First-principles data

Calculations on the Ta_Hf–C_O pair in monoclinic HfO2 (No. 14) (lowest-energy configuration for each charge state) with HSE06 hybrid DFT (remark: the supercell may bias an open shell's anisotropy; not checked against measurements) yield a lowest eigenvalue of the elastic dipole tensor in charge state -2, with the Fermi level at the VBM (positive for lattice expansion) of 1.9 eV, an elastic dipole P_mid (intermediate eigenvalue, positive for outward expansion of the crystal), charge -2, E_F = VBM of 2.7 eV and a most positive principal value of the elastic dipole tensor for charge state -2, Fermi level pinned at the VBM (positive for an expansive defect) of 12.2 eV.

With r2SCAN meta-GGA, we obtain for the C_i–Bi_Si pair in Si-I (lowest-energy configuration for each charge state) a lowest eigenvalue of the elastic dipole tensor in charge state +1, with the Fermi level at the VBM (positive for lattice expansion) of 5.9 eV, an elastic dipole P_mid (intermediate eigenvalue, positive for outward expansion of the crystal), charge +1, E_F = VBM of 13.8 eV and a most positive principal value of the elastic dipole tensor for charge state +1, Fermi level pinned at the VBM (positive for an expansive defect) of 25.2 eV.

With DD-r2SCAN, we obtain for Au_Ge in rutile GeO2 (No. 136) (lowest-energy configuration for each charge state) (remark: the supercell may bias an open shell's anisotropy; not checked against measurements) a lowest eigenvalue of the elastic dipole tensor in charge state -1, with the Fermi level at the VBM (positive for lattice expansion) of 14.1 eV, an elastic dipole P_mid (intermediate eigenvalue, positive for outward expansion of the crystal), charge -1, E_F = VBM of 23.1 eV and a most positive principal value of the elastic dipole tensor for charge state -1, Fermi level pinned at the VBM (positive for an expansive defect) of 27.0 eV.

Calculations on the S_Ge–Bi_Ge pair in alpha-Ge (lowest-energy configuration for each charge state) with DD-r2SCAN yield a lowest eigenvalue of the elastic dipole tensor in charge state -1, with the Fermi level at the VBM (positive for lattice expansion) of 2.6 eV, an elastic dipole P_mid (intermediate eigenvalue, positive for outward expansion of the crystal), charge -1, E_F = VBM of 5.5 eV and a most positive principal value of the elastic dipole tensor for charge state -1, Fermi level pinned at the VBM (positive for an expansive defect) of 14.4 eV.

Calculations on the Ti_Zr–Ca_Zr pair in monoclinic ZrO2 (lowest-energy configuration for each charge state) with r2SCAN meta-GGA (remark: the pair may not be bound; the supercell may bias an open shell's anisotropy; not checked against measurements) yield a lowest eigenvalue of the elastic dipole tensor in charge state -3, with the Fermi level at the VBM (positive for lattice expansion) of 3.8 eV, an elastic dipole P_mid (intermediate eigenvalue, positive for outward expansion of the crystal), charge -3, E_F = VBM of 4.3 eV and a most positive principal value of the elastic dipole tensor for charge state -3, Fermi level pinned at the VBM (positive for an expansive defect) of 18.4 eV.

With DD-r2SCAN, we obtain for the Zr_Al–Ca_Al pair in sapphire (Al2O3) (lowest-energy configuration for each charge state) (remark: the supercell may bias an open shell's anisotropy; not checked against measurements) a lowest eigenvalue of the elastic dipole tensor in charge state -1, with the Fermi level at the VBM (positive for lattice expansion) of 26.2 eV, an elastic dipole P_mid (intermediate eigenvalue, positive for outward expansion of the crystal), charge -1, E_F = VBM of 52.8 eV and a most positive principal value of the elastic dipole tensor for charge state -1, Fermi level pinned at the VBM (positive for an expansive defect) of 52.8 eV.

With DD-r2SCAN, we obtain for the Ge_C–Al_C pair in diamond (C) (lowest-energy configuration for each charge state) a lowest eigenvalue of the elastic dipole tensor in charge state +1, with the Fermi level at the VBM (positive for lattice expansion) of 20.1 eV, an elastic dipole P_mid (intermediate eigenvalue, positive for outward expansion of the crystal), charge +1, E_F = VBM of 66.3 eV and a most positive principal value of the elastic dipole tensor for charge state +1, Fermi level pinned at the VBM (positive for an expansive defect) of 66.3 eV.

Calculations on the Sn_Si–P_Si pair in α-quartz SiO2 (No. 154) (lowest-energy configuration for each charge state) with HSE06 hybrid DFT (remark: not checked against measurements) yield a lowest eigenvalue of the elastic dipole tensor in charge state +1, with the Fermi level at the VBM (positive for lattice expansion) of -4.4 eV, an elastic dipole P_mid (intermediate eigenvalue, positive for outward expansion of the crystal), charge +1, E_F = VBM of 1.1 eV and a most positive principal value of the elastic dipole tensor for charge state +1, Fermi level pinned at the VBM (positive for an expansive defect) of 3.6 eV.

With DD-r2SCAN, we obtain for Sc on Al's site next to a vacancy of Al in wurtzite AlN (P63mc) (in its lowest form at each charge) (remark: not checked against measurements) a lowest eigenvalue of the elastic dipole tensor in charge state -1, with the Fermi level at the VBM (positive for lattice expansion) of -0.2 eV, an elastic dipole P_mid (intermediate eigenvalue, positive for outward expansion of the crystal), charge -1, E_F = VBM of 22.4 eV and a most positive principal value of the elastic dipole tensor for charge state -1, Fermi level pinned at the VBM (positive for an expansive defect) of 22.9 eV.

Calculations on Br_i in rhombohedral perovskite LaAlO3 (minimum-energy geometry along the jump path) with HSE06 hybrid DFT (remark: rough, as the host's stress is far from linear; a rival form or path lies close; depends on the cell's size; not checked against measurements) yield a lowest eigenvalue of the elastic dipole tensor in charge state +1, with the Fermi level at the VBM (positive for lattice expansion) of 32.1 eV, an elastic dipole P_mid (intermediate eigenvalue, positive for outward expansion of the crystal), charge +1, E_F = VBM of 38.3 eV and a most positive principal value of the elastic dipole tensor for charge state +1, Fermi level pinned at the VBM (positive for an expansive defect) of 54.7 eV.

With HSE06 hybrid DFT, we obtain for the Li_i–C_As pair in zinc-blende GaAs (No. 216) (lowest-energy configuration for each charge state) a lowest principal value of the force dipole tensor at defect charge q = 0 (positive when it dilates the crystal) of -9.7 eV, a P_2 (q = 0), elastic dipole tensor eigenvalue with P_1 ≤ P_2 ≤ P_3 (positive for expansion) of -8.8 eV and a P_1 in the 0 charge state (elastic dipole principal values ordered P_1 ≥ P_2 ≥ P_3, positive for dilatation of the crystal) of -8.8 eV.

With HSE06 hybrid DFT, we obtain for the P_Si–B_Si pair in HfSiO4 (No. 141) (lowest-energy configuration for each charge state) (remark: not checked against measurements) a lowest principal value of the force dipole tensor at defect charge q = 0 (positive when it dilates the crystal) of -20.2 eV, a P_2 (q = 0), elastic dipole tensor eigenvalue with P_1 ≤ P_2 ≤ P_3 (positive for expansion) of -10.4 eV and a P_1 in the 0 charge state (elastic dipole principal values ordered P_1 ≥ P_2 ≥ P_3, positive for dilatation of the crystal) of -10.0 eV.